DFT results

compound, space group, functional, shear modulus G [GPa], Young's modulus of elasticity [GPa]
orthorhombic AgTaWS₄, "Cmcm, No. 63", r²SCAN+rVV10, 34, 90
hexagonal Mg₁₆TeSe₁₂S₃, "P6₃/mmc, No. 194", DFT (r2SCAN), 37, 94
monoclinic VFe₃B₄, "P2₁/m, No. 11", DFT (r2SCAN), 189, 453
AgCuO2, C2/m, DFT (r2SCAN), 17, 47
rhombohedral TlGdSe₂, "R3̄m, No. 166", DFT (r2SCAN), 24, 61
TlBa2Ga3Te2Se6, P2/m, DFT (r2SCAN), 14, 36
tetragonal NaSr₁₁B₄N₁₂, "P4/mmm, No. 123", DFT (r2SCAN), 20, 54
trigonal CdAs₂O₆, "P3̄1m, No. 162", DFT (r2SCAN), 70, 181
tetragonal Fe₂Ni₂S, "I4/m, No. 87", DFT (r2SCAN), 26, 72
trigonal K₃Si₂C₁₂, "P3̄m1, No. 164", DFT (r2SCAN), 56, 137
rhombohedral ScHf₄N₅, "R3̄m, No. 166", DFT (r2SCAN), 171, 423
rhombohedral Sc₃Ti₃N₅, "R3m, No. 160", DFT (r2SCAN), 135, 335
orthorhombic ordered HfGe₀.₅Si₁.₅, "Amm2, No. 38", DFT (r2SCAN), 95, 230
rhombohedral NiSc₂TiO₆, "R3, No. 146", r²SCAN+U, 84, 220
tetragonal Zr₂SiO₆, "I4₁/a, No. 88", DFT (r2SCAN), 59, 162
BaGeC, Immm, r²SCAN+rVV10, 34, 84